Simulation summary

Crystal, Symmetry, System, Theory, Result
RbMn3Sb5, "P6/mmm, hexagonal", -, r2SCAN+rVV10, absolute value of eQV_zz/h at the manganese nucleus 43.9 MHz; highest-frequency Mn NQR line 13.1 MHz
HfTi3Mn4, "P4/mmm, tetragonal", -, DFT-r2SCAN, electronic density of states at the Fermi level N(EF) 1.22 per eV per atom
Ba2Pd6AgB, "R-3m, rhombohedral", -, DFT-r2SCAN, absolute value of eQV_zz/h at the palladium nucleus 113 MHz; highest-frequency Pd NQR line 32.9 MHz; EFG tensor eigenvalue Vzz for Ag -14.2 ×10²¹ V/m²; asymmetry parameter of the electric field gradient at Ag 0.00; EFG tensor eigenvalue Vzz for B 0.00 ×10²¹ V/m²
Ag2Nb4O7(SeO3)4, "P-1, triclinic", -, DFT-HSE06, computed minimum vertical gap between the valence and conduction bands 3.22 eV; bandgap calculated with spin–orbit coupling (SOC) 3.03 eV
Mg4Pt2GeSi, "P-6m2, hexagonal", -, DFT-r2SCAN, interband ε2 at 3 eV 12; interband ε2 at 5 eV 8.4
Y5Sn3Se, "P63/mcm, hexagonal", 119Sn Mössbauer spectrum, DFT-r2SCAN, isomer shift (IS) at the Sn site relative to CaSnO3 or SnO2 1.80 mm/s; Mössbauer quadrupole splitting of tin -0.91 mm/s; EFG tensor eigenvalue Vzz for Sn 10.9 ×10²¹ V/m²; asymmetry parameter of the electric field gradient at Sn 0.18
NaTlCo2Cl8, "P-1, triclinic", -, r2SCAN+U+rVV10, formation enthalpy -1.00 eV atom⁻¹
Mn3Pd12Si, "P4/mmm, tetragonal", -, DFT-r2SCAN, formation enthalpy -0.36 eV atom⁻¹
MnPtCr2O8, "Cmmm, orthorhombic", -, r2SCAN+U, Mn 3d projected DOS at the Fermi level (states/eV per Mn atom) 0.11; Pt 5d projected DOS at the Fermi level (states/eV per Pt atom) 0.25; Cr 3d projected DOS at the Fermi level (states/eV per Cr atom) 0.53; O 2p projected DOS at the Fermi level (states/eV per O atom) 0.18
Y2RhAs2, "P63/mmc, hexagonal", -, DFT-r2SCAN, real part of the dielectric function at 633 nm 4.0; imaginary relative permittivity (2nk) at 633 nm 8.2
Ca3Ag8, C2/m, -, DFT-r2SCAN, real part of the dielectric function at 633 nm -12; imaginary relative permittivity (2nk) at 633 nm 8.8
W2NCl8, "P-1, triclinic", -, r2SCAN+U+rVV10, conduction-band density-of-states effective mass 6.0 m₀; 300 K effective density of conduction-band states NC 3.7e+20 per cm³; energy difference from the first conduction band to the next with the same spin 0.30 eV; absolute energy difference between the majority- and minority-spin conduction band edges 0.45 eV; hole eff. mass 3.7 m₀; valence-band density-of-states effective mass 3.9 m₀